{"formula": "otherwise H-saturated 3C-SiC(001)-2×1 slab", "case": "reaction H(g) + Cl* → HCl(g) (abstraction by a radical) at a surface Si atom, a neighbouring Si bears H, 1.52 nm² cell", "xc": "transition-state theory on rev-vdW-DF2//r2SCAN+rVV10", "remark": "r2SCAN+rVV10 missed its lab check on barriers", "log10 of the reaction rate per free site in s⁻¹ from the gas at 1 Torr and 1100 °C": 5.1, "log10 of the reaction rate per free site in s⁻¹ from the gas at 1 Torr and 1350 °C": 5.2, "log10 of the reaction rate per free site in s⁻¹ from the gas at 1 Torr and 1600 °C": 5.3}
{"formula": "α-cristobalite SiO2(101) with a single-silanol density of 4.9 nm⁻²", "case": "reaction O-AlMeCl* + N2H4 → O-AlCl(NHNH2)* + CH4 (co-reactant's ligand exchange; following O-H* + AlMe2Cl → O-AlMeCl* + CH4; the grafted Al is bonded to one O and one OH of the surface), 1.63 nm² cell", "xc": "transition-state theory on rev-vdW-DF2//r2SCAN+rVV10", "remark": "r2SCAN+rVV10 missed its lab check on barriers; a lower path may exist", "log10 of the reaction rate per free site (s⁻¹) from the gas phase at 1 Torr and 300 °C": 0.6, "log10 of the reaction rate per free site (s⁻¹) from the gas phase at 1 Torr and 400 °C": 0.7, "log_10 k(100 °C) for barrier crossing by the adsorbed reactant (k in s⁻¹)": -3.8, "log_10 k(200 °C) for barrier crossing by the adsorbed reactant (k in s⁻¹)": -0.5, "log_10 k(300 °C) for barrier crossing by the adsorbed reactant (k in s⁻¹)": 1.6, "log_10 k(400 °C) for barrier crossing by the adsorbed reactant (k in s⁻¹)": 3.1}
{"formula": "H-covered Si(001)-(2×1) with rebonded SB step edges, apart from the reacting sites", "case": "reaction SiH2Br2(g) → SiH2Br* + Br* (dissociative adsorption) at two neighbouring rebonded atoms at a step's foot (bare Si and bare Si), 4.73 nm² cell", "xc": "transition-state theory on HSE06-D3(BJ)//r2SCAN+rVV10", "remark": "r2SCAN+rVV10 missed its lab check on barriers; a lower path may exist", "log10 of the reaction rate per free site in s⁻¹ from the gas at 1 Torr and 600 °C": 4.2, "log10 of the reaction rate per free site in s⁻¹ from the gas at 1 Torr and 800 °C": 3.7, "log10 of the reaction rate per free site in s⁻¹ from the gas at 1 Torr and 1000 °C": 3.4}
{"formula": "(111) surface of germanium with every outermost atom terminated by a single hydrogen atom", "case": "etch step (*Ge)SiH(OH)2 + H2O(g) → *GeH + SiH(OH)3(g) (H2O breaking the last Si-Ge back bond), 1.25 nm² cell", "xc": "transition-state theory on RPBE//r2SCAN+rVV10", "remark": "r2SCAN+rVV10 missed its lab check on barriers", "log10 of the reaction rate per free site in s⁻¹ from the gas phase at 1 Torr and 25 °C": -15.4, "log10 of the reaction rate per free site in s⁻¹ from the gas phase at 1 Torr and 250 °C": -7.9, "log10 of the reaction rate per free site in s⁻¹ from the gas phase at 1 Torr and 600 °C": -3.8}
{"formula": "β-Si3N4(0001) bearing 6.0 NH2 groups and 6.0 NH groups per nm²", "case": "reaction N-SiHCl2* + NH2 → N-SiHCl(NH2)* + Cl (ligand's substitution by a radical; following N-H* + SiHCl3 → N-SiHCl2* + HCl; the grafted Si is bonded to one NH of the surface), 1.50 nm² cell", "xc": "transition-state theory on HSE06-D3(BJ)//r2SCAN+rVV10", "remark": "not checked against measurements; a barrierless path may exist; a higher saddle may lie on the way; a lower path may exist", "log10 of the reaction rate per free site in s⁻¹ from the gas at 1 Torr and 100 °C": -1.6, "log10 of the reaction rate per free site in s⁻¹ from the gas at 1 Torr and 200 °C": -0.8, "log10 of the reaction rate per free site in s⁻¹ from the gas at 1 Torr and 300 °C": -0.2, "log10 of the reaction rate per free site in s⁻¹ from the gas at 1 Torr and 400 °C": 0.2}
{"formula": "otherwise H-covered diamond(001)-2×1", "case": "reaction C2H4(g) → C2H4* (addition to dangling bonds; one C atom bonds to each site) at the two atoms of one dimer (bare C and bare C), 1.01 nm² cell", "xc": "transition-state theory on HSE06-D3(BJ)//r2SCAN+rVV10", "remark": "r2SCAN+rVV10 missed its lab check on barriers", "log10 of the reaction rate per free site in s⁻¹ from the gas at 1 Torr and 700 °C": -5.8, "log10 of the reaction rate per free site in s⁻¹ from the gas at 1 Torr and 900 °C": -4.4, "log10 of the reaction rate per free site in s⁻¹ from the gas at 1 Torr and 1100 °C": -3.4}